Calculated properties

ZrTiSbP (#187) was studied in r²SCAN, where its reflectance dip wavelength equals 500 nm and its reflectance at the dip minimum equals 45 %.

Within r²SCAN, BaPtAuAl5 (#44) is found to have a reflectance dip wavelength of 570 nm and a reflectance at the dip minimum of 50 %.

Within r²SCAN, CaAu2Al3 (#12) is found to have a reflectance dip wavelength of 450 nm and a reflectance at the dip minimum of 46 %.

Within r²SCAN, Ba3LaAu2Ga6 (P6/mmm) is found to have a reflectance dip wavelength of 420 nm and a reflectance at the dip minimum of 30 %.

TiAl2Si (#139) was studied in r²SCAN, where its reflectance dip wavelength equals 700 nm and its reflectance at the dip minimum equals 55 %.

Within r²SCAN, Ta2Ru5Ge (#55) is found to have a reflectance dip wavelength of 630 nm and a reflectance at the dip minimum of 50 %.

Ti2Fe2Co2InGa (#115) was studied in r²SCAN, where its reflectance dip wavelength equals 650 nm and its reflectance at the dip minimum equals 45 %.

TaNiPt4 (#65) was studied in r²SCAN, where its reflectance dip wavelength equals 520 nm and its reflectance at the dip minimum equals 57 %.

Within r²SCAN+rVV10, Ac2HgO2 (#139) is found to have a reflectance dip wavelength of 600 nm and a reflectance at the dip minimum of 10 %.

CuAgZn6 (#187) was studied in r²SCAN, where its reflectance dip wavelength equals 690 nm and its reflectance at the dip minimum equals 41 %.

Within r²SCAN, LaAuGa (#187) is found to have a reflectance dip wavelength of 560 nm and a reflectance at the dip minimum of 47 %.

Within r²SCAN, MgPdAgIn (#216) is found to have a reflectance dip wavelength of 540 nm and a reflectance at the dip minimum of 18 %.

La2Pd3Si2 (#12) was studied in r²SCAN, where its reflectance dip wavelength equals 500 nm and its reflectance at the dip minimum equals 45 %.

RbAcPd6O8 (Pm-3) was studied in r²SCAN, where its reflectance dip wavelength equals 610 nm and its reflectance at the dip minimum equals 31 %.

Within r²SCAN, Ca2CuAu (#38) is found to have a reflectance dip wavelength of 630 nm and a reflectance at the dip minimum of 54 %.

Within r²SCAN, HfZrC (#12) is found to have a reflectance dip wavelength of 510 nm and a reflectance at the dip minimum of 30 %.

Within r²SCAN, TmCu4Ag (#216) is found to have a reflectance dip wavelength of 740 nm and a reflectance at the dip minimum of 49 %.

Within r²SCAN, CaAu4ZnIn2 (#166) is found to have a reflectance dip wavelength of 610 nm and a reflectance at the dip minimum of 69 %.

LaYGa2Al2 (#164) was studied in r²SCAN, where its reflectance dip wavelength equals 620 nm and its reflectance at the dip minimum equals 39 %.

Within r²SCAN+rVV10, Sr2PtSb2 (#12) is found to have a reflectance dip wavelength of 630 nm and a reflectance at the dip minimum of 36 %.

Sc3Ir2Zn (P4/mmm) was studied in r²SCAN, where its reflectance dip wavelength equals 390 nm and its reflectance at the dip minimum equals 33 %.

Co8Al (#139) was studied in r²SCAN, where its reflectance dip wavelength equals 420 nm and its reflectance at the dip minimum equals 54 %.

Mg3Pd4As (R-3m) was studied in r²SCAN, where its reflectance dip wavelength equals 460 nm and its reflectance at the dip minimum equals 43 %.

Within r²SCAN+rVV10, Ba5O4 (#87) is found to have a reflectance dip wavelength of 520 nm and a reflectance at the dip minimum of 10 %.